{"formula": "zinc-blende GaP", "sg": "F-43m", "case": "As on Ga's site, in its lowest form at each charge", "xc": "HSE", "remark": "not checked against measurements", "isotropic principal value of the elastic dipole (positive if it expands the crystal) (charge +1, Fermi level at the valence band top) [eV]": 3.4}